First-principles data

With DFT (PBE), we obtain for the (001) surface of yttrium niobate (space group P2/c) (5.3 Å film) an E_vac − E_VBM of 7.25 eV.
With DFT (PBEsol), we obtain for Cl_F in α-cesium hydrogen difluoride (1 in 16) a lattice parameter a of 6.189 Å, a unit-cell parameter c of 7.768 Å, an average distance from the dopant site to its nearest neighbor of 1.665 Å and an atomic volume change ΔΩ/Ω_0 of 3.841 %.